FePtSb2Ti2 (I-42d), (110) surface, 8.5 Å thick film
functional: HISS
remark: doubtful: it includes the strain energy of another functional's geometry
surface formation energy: 1.74 J m-2